Calculated properties

Crystal; Case; Functional; Remark; C11 [GPa]; C12 [GPa]; C13 [GPa]; C33 [GPa]; C44 [GPa]
wz-GaN:Zn,Si with 16.7% Zn and 16.7% Si as percentages of all cation sites; film orientation (0001), 0% biaxial strain, single quasi-random Ga32Zn8Si8N48 supercell, mono-domain; r2SCAN+rVV10; not checked against measurements; 357; 135; 101; 395; 95